Ta substituting for Mo (site 2 of 2) in β-MgMoO4 [C2/m] (1 in 4) was studied in r²SCAN, where its net spin magnetization integrated over the cell equals 1 μB and its largest atomic spin magnetic moment equals 0.373 μB.